First-principles data

1. baddeleyite (ZrO₂), Cl_O–V_O pair, charge -2, spin 1/2, on the O site with 4 Zr at a mean 2.21 Å and the O site with 3 Zr at a mean 2.09 Å, about C1 symmetry, nucleus: Zr with 7 O at 2.05 to 2.40 Å, 5.65 Å from the atom with the most spin: PBEsol on HSE06 geometries (remark: hardly checked against measurements for such a metal; much of the isotropic part may be the PAW potential's error; the isotropic part is numerically unsure by about 3 MHz; the orbital term is left out, and may be large; the isotropic part lacks core polarization) a_iso(⁹¹Zr) -9.30 MHz
2. HfZrO4 [Pc], Fe on Hf's site, polar orthorhombic phase, Hf and Zr in alternate (001) planes, charge +2, spin 2, about C1 symmetry, nucleus: Zr with 7 O at 2.01 to 2.35 Å, 3.28 Å from the atom with the most spin: r2SCAN on HSE06 geometries (remark: hardly checked against measurements for such a metal; a lower, rearranged state exists; the ground state is unsure; the isotropic part is numerically unsure by about 3 MHz; the isotropic part lacks core polarization; in a test radical the isotropic part was over 25% off the all-electron value) a_iso(⁹¹Zr) -3.74 MHz